| formula | system | method | remark | Δμ_spin of the ferromagnetic slab (coated − uncoated) [μB per molecule] |
|---|---|---|---|---|
| unmodified cobalt (0001) | ordered monolayer of the amine C4H11N (R-NH2 → RNH2*, R = butyl), 2-molecule cell, 5.44 molecules/nm² | r2SCAN+rVV10 on rev-vdW-DF2 geometries | not checked against measurements; uncertain by about 0.2 μB | 0.0 |